First-principles data

| compound | symmetry | theory | result |
|---|---|---|---|
| trigonal BaSe3S4 | P3, trigonal | r²SCAN+rVV10 | density 3.76 g cm⁻³; signed distance to the hull of all other phases (positive above) 68 meV/atom; atomization energy per atom 3.42 eV atom⁻¹ |
| rhombohedral Rh3Gd | R-3m, rhombohedral | r2SCAN | net magnetization 1.72 μB per atom |